DFT results

amorphous InGaZnO4 generated with a cooling rate of 270 K/ps, O atom (bonded to 1 In, 1 Ga and 1 Zn; 3.07 Å from the defect) at interstitial H (charge -1; as H on metal; nearest metals Zn at 1.6 Å, Zn at 1.8 Å, In at 2.7 Å, Zn at 3.2 Å and Zn at 3.6 Å)
functional: LAK on r2SCAN geometries
remark: such values missed their lab check; a learned potential made the glass; the structure isn't a minimum in HSE06; usually not the lowest form at this charge
nuclear quadrupole coupling constant C_Q of ¹⁷O: 4.03 MHz